Calculated properties

RuTaZr, film, in (110) orientation,, about 11 Å thick, with iron in place of the outermost ruthenium by DFT-PBEsol → D(E) averaged from about 0.2 eV below to about 0.2 eV above E<sub>F</sub> 0.889 states/eV per atom
Al<sub>4</sub>Mo<sub>2</sub>Sc (I4/mmm) by DFT-PBEsol (remark: without LO-TO splitting) → highest optical phonon frequency at Γ 427 cm⁻¹
MnPPd(100) surface (P4/nmm), t<sub>film</sub> = 3.6 Å by PBEsol+SOC → magnetic moment 1.2 μB/atom
AlAsCaO (P6<sub>3</sub>mc), neutral interstitial aluminum, 32-atom host supercell by B1WC → theoretical largest spacing between adjacent energy levels near the Fermi level 1.671 eV, theoretical HOMO-LUMO energy gap ΔE<sub>HL</sub> 0.000 eV
GeLa<sub>8</sub>Se<sub>7</sub> (I4/mmm), sulfur substitutional on selenium (site 2 of 2), substitution level 1/14 by PET-MAD-S 1.6 (machine-learned potential) → ΔE<sub>sub</sub> -0.3 eV
B<sub>2</sub>CoLaRu (I-4m2) by DFT-HSE06 → D(E) averaged from about 0.2 eV below to about 0.2 eV above E<sub>F</sub> 0.151 states/eV per atom
Ag<sub>2</sub>Au (I4<sub>1</sub>/amd), neutral silver antisite on the gold site, 24-atom host supercell by DFT (LDA) → D(E) averaged from about 0.4 eV below to about 0.4 eV above E<sub>F</sub> 0.296 states/eV per atom
Mg3HfAu4 (P4/mmm), (110) surface, 6.9 Å film by DFT-HSE06 → D(E) averaged from about 0.2 eV below to about 0.2 eV above E<sub>F</sub> 0.396 states/eV per atom
full-Heusler GaNbNi<sub>2</sub> by MACE-MPA-0 (machine-learned potential) → V/N 13 Å3/atom
CoMg<sub>3</sub>Rh<sub>3</sub>Ti (I2<sub>1</sub>2<sub>1</sub>2<sub>1</sub>) by DFT-r2SCAN → D<sub>calc</sub> 7.121 g/cm^3, average nearest-neighbor distance ⟨d<sub>NN</sub>⟩ 2.613 angstrom, lattice parameter a 6.093 angstrom, b-axis lattice constant 6.095 angstrom, length of lattice vector c 12.27 angstrom, average distance from Rh to its 14 nearest neighbors 2.823 angstrom
LaPd8Ni4 (I4/mmm) by DFT-HSE06 → largest local magnetic moment (spin contribution) 1.260 μB
AuV<sub>8</sub>(110) surface (I4/mmm), t<sub>film</sub> = 12.5 Å by DFT-HSE06 (remark: doubtful: it includes the strain energy of another functional's geometry) → E<sub>surf</sub> 3.3 J/m2